Computed values

native cobalt oxide, modelled as wurtzite CoO(0001) with 5.7 bridging OH/nm², inhibitor layer of trimethoxy(propyl)silane (bound by Si(nPr)(OMe)3 + H* → SiC5H13O2* + CH4O), A = 1.40 nm² per cell
functional: HSE06-D3(BJ)//r2SCAN+rVV10
remark: r2SCAN+rVV10 missed its lab check on layers' densities and losses
coverage-dependent reaction energy per added molecule (0 to 0.7 molecules per nm²): -1.06 eV

bare Ru(0001) surface, inhibitor layer of (tert-butyl)(dimethylamino)dimethylsilane (bound by SiMe2(tBu)(NMe2) → SiC8H20N* + ½ H2), A = 1.57 nm² per cell
functional: rev-vdW-DF2//r2SCAN+rVV10
remark: r2SCAN+rVV10 missed its lab check on layers' densities and losses
coverage-dependent reaction energy per added molecule (0 to 0.6 molecules per nm²): -1.28 eV

bare TiN(100), inhibitor layer of iodoethane (bound by EtI → C2H5* + I*), 1.78 nm² cell
functional: optB88-vdW//r2SCAN+rVV10
remark: r2SCAN+rVV10 missed its lab check on layers' densities and losses; its electronic state is in doubt
coverage-dependent reaction energy per added molecule (0 to 0.6 molecules per nm²): -1.99 eV